Crystal, Symmetry, System, Method, Remark, ΔE_f [eV]
Cs2TcCl4I2, I4/mmm, "neutral Cs vacancy, 36-atom cell, from the pure elements", MS1, doubtful: it includes the strain energy of another functional's geometry, 4.0
Zn6STe5, Pm, "neutral Te vacancy (V_Te) (site 2 of 5), 24-atom cell, from the pure elements", r2SCAN, -, 3.4
Al4Ga4N7P, Cm, "neutral N vacancy (V_N) (site 2 of 7), 32-atom cell, from the pure elements", r2SCAN+D3(BJ), -, 4.5
ordered InP0.25As0.25Sb0.5, P-4m2, "neutral In-on-Sb antisite (In_Sb), 32-atom cell, from the pure elements", PBEsol, doubtful, 1.3
Cs3As, P63cm, "neutral As vacancy (V_As), 24-atom cell, Cs-rich", PET-OMat-S (machine-learned potential), -, 0.8
InSb3SeTe5, R3m, "neutral Se-on-Sb antisite (Se_Sb) (site 3 of 3), 40-atom cell, from the pure elements", r2SCAN+D3(BJ), -, 1.1
AlNiHf4, P4/mcc, "neutral Ni-on-Al antisite (Ni_Al), 24-atom cell, from the pure elements", MACE-MPA-0 (machine-learned potential), -, -0.2
ordered Sn0.4Si0.1Ge0.5, Cm, "neutral Si-on-Ge antisite (Si_Ge) (site 3 of 5), 30-atom cell, from the pure elements", optB88-vdW, -, 0.2